Task: estimate the r2SCAN+rVV10 result for HfCl4 adsorbed on a full inhibitor layer of 1,2,4-triazole (bound by triazole + OH* → C2H2N3* + H2O; 4.2 per nm²) on non-crystalline HfO2 with 6.7 surface OH groups per square nanometer (1.19 nm² cell) (remark: not checked against measurements; one patch of a glass that a learned potential made).
Answer: ΔE_ads for the molecularly adsorbed state (negative = stable) -1.40 eV